{"compound": "Σ5 (210)[001] symmetric tilt GB in CsCl-type RuAl with Cl on Ru sites", "system": "solute coverage 2.51 atoms/nm²", "method": "PBEsol + Landauer transport", "remark": "the same calculation in r2SCAN missed its lab check on pure metals' clean boundaries; the solute changed the boundary's structure; may not be converged", "additional specific resistance due to the solute [fΩ m²]": -0.050, "resistance-area product [fΩ m²]": 1.65, "mean electron reflectance [%]": 68.9, "Landauer conductance divided by cross-sectional area [×10¹⁵ S/m²]": 0.4176}
{"compound": "C-decorated hcp Ru (10 -6 -4 1)/(8 -6 -2 -9) 70° asymmetric GB", "system": "lowest-energy configuration found, 7.94 solute atoms/nm²", "method": "LAK + Landauer transport", "remark": "the same calculation in r2SCAN missed its lab check on pure metals' clean boundaries; the solute changed the boundary's structure", "additional specific resistance due to the solute [fΩ m²]": 0.114, "resistance-area product [fΩ m²]": 0.879, "mean probability of electron backscattering into the (10 -6 -4 1) grain for incidence from that grain [%]": 55.5, "mean probability of electron backscattering into the (8 -6 -2 -9) grain for incidence from that grain [%]": 60.8, "Landauer conductance divided by cross-sectional area [×10¹⁵ S/m²]": 0.6612}